crystal, symmetry, system, functional, remark, result
NiZnAs, F-43m, "neutral vacancy on the arsenic sublattice, 24-atom cell", PBEsol+DMFT, -, largest lasting moment of a d shell in the paramagnet 0.063 μB; largest instantaneous moment of a d shell 0.949 μB
FeRu2Co5Ni2, Cm, -, PBEsol+DMFT, -, largest lasting moment of a d shell in the paramagnet 1.053 μB; largest instantaneous moment of a d shell 2.090 μB; mass enhancement of the quasiparticles 1.896
YRu2AsP, Fmm2, -, PBEsol+DMFT, -, largest lasting moment of a d shell in the paramagnet 0.068 μB; largest instantaneous moment of a d shell 1.445 μB; mass enhancement of the quasiparticles 1.077
VS2N3Br2, P-1, "neutral sulfur-on-nitrogen antisite defect (site 2 of 3), 32-atom cell", PBEsol+DMFT, -, largest lasting moment of a d shell in the paramagnet 1.185 μB; largest instantaneous moment of a d shell 1.882 μB
BaMnAs2O8, C2/m, -, PBEsol+DMFT, not the ground state, largest lasting moment of a d shell in the paramagnet 2.945 μB; largest instantaneous moment of a d shell 3.140 μB
RbMnAs, P4/nmm, "neutral arsenic-on-manganese antisite defect, 24-atom cell", PBEsol+DMFT, -, largest lasting moment of a d shell in the paramagnet 3.481 μB; largest instantaneous moment of a d shell 3.654 μB
InNiO3(001) surface, Pnma, 10.2 Å film, PBEsol+DMFT, -, largest lasting moment of a d shell in the paramagnet 1.034 μB; largest instantaneous moment of a d shell 1.450 μB
BaCaMn4Bi4, Pm, -, PBEsol+DMFT, not the ground state, largest lasting moment of a d shell in the paramagnet 3.924 μB; largest instantaneous moment of a d shell 4.001 μB
Mn2Au3Al(110) surface, P4mm, 7.1 Å film, PBEsol+DMFT, -, largest lasting moment of a d shell in the paramagnet 3.958 μB; largest instantaneous moment of a d shell 4.036 μB
Mg2CrAl3S8, R-3m, "neutral vacancy on the magnesium sublattice, 28-atom cell", PBEsol+DMFT, -, largest lasting moment of a d shell in the paramagnet 3.194 μB; largest instantaneous moment of a d shell 3.410 μB
geikielite (magnesium titanate), R-3, "tellurium atom occupying a magnesium lattice site, 1 in 8", PBEsol+DMFT, -, largest lasting moment of a d shell in the paramagnet 0.456 μB; largest instantaneous moment of a d shell 1.256 μB
RhTaO4, P2/c, "(001) surface, 5.1 Å film", PBEsol+DMFT, -, largest lasting moment of a d shell in the paramagnet 0.025 μB; largest instantaneous moment of a d shell 1.022 μB
RuCoCu2Al5(010) surface, Imm2, 18.5 Å film, PBEsol+DMFT, -, largest lasting moment of a d shell in the paramagnet 0.558 μB; largest instantaneous moment of a d shell 1.573 μB; mass enhancement of the quasiparticles 1.378
Ba2Cu3BiO6, P4/mmm, "neutral vacancy on the copper sublattice (10-fold site), 48-atom cell", PBEsol+DMFT, -, largest lasting moment of a d shell in the paramagnet 0.792 μB; largest instantaneous moment of a d shell 0.942 μB
Ir5Co4(100) surface, I4/mmm, 7.8 Å film, PBEsol+DMFT, not the ground state, largest lasting moment of a d shell in the paramagnet 1.292 μB; largest instantaneous moment of a d shell 1.783 μB; mass enhancement of the quasiparticles 2.341
Co3Ni, Pmmn, -, PBEsol+DMFT, -, largest lasting moment of a d shell in the paramagnet 0.826 μB; largest instantaneous moment of a d shell 1.623 μB; mass enhancement of the quasiparticles 2.267
SrCoNiP2(100) surface, I-4m2, 3.8 Å film, PBEsol+DMFT, -, largest lasting moment of a d shell in the paramagnet 0.369 μB; largest instantaneous moment of a d shell 1.392 μB; mass enhancement of the quasiparticles 1.414
Ni2AuZn(100) surface, Pmmn, 4.2 Å film, PBEsol+DMFT, -, largest lasting moment of a d shell in the paramagnet 0.422 μB; largest instantaneous moment of a d shell 0.991 μB; mass enhancement of the quasiparticles 2.828
CsCo2S2(100) surface, I4/mmm, 5.6 Å film, PBEsol+DMFT, -, largest lasting moment of a d shell in the paramagnet 0.624 μB; largest instantaneous moment of a d shell 1.525 μB; mass enhancement of the quasiparticles 1.888
Mn2GeO4 (manganese orthogermanate), -, "(010) film, about 14 Å thick, with Co for the outermost Mn", PBEsol+DMFT, -, largest lasting moment of a d shell in the paramagnet 4.829 μB; largest instantaneous moment of a d shell 4.846 μB
TiTaAl(10-10) surface, P63/mmc, 3.9 Å film, PBEsol+DMFT, -, largest lasting moment of a d shell in the paramagnet 0.276 μB; largest instantaneous moment of a d shell 1.668 μB; mass enhancement of the quasiparticles 1.155
Cr4CP3, C2, -, PBEsol+DMFT, -, largest lasting moment of a d shell in the paramagnet 0.347 μB; largest instantaneous moment of a d shell 1.959 μB; mass enhancement of the quasiparticles 1.325
Tl2PdHg2Cl8, C2/m, -, PBEsol+DMFT, -, largest lasting moment of a d shell in the paramagnet 0.018 μB; largest instantaneous moment of a d shell 0.807 μB
Hf3V2Se9Te, P3m1, -, PBEsol+DMFT, -, largest lasting moment of a d shell in the paramagnet 1.283 μB; largest instantaneous moment of a d shell 2.173 μB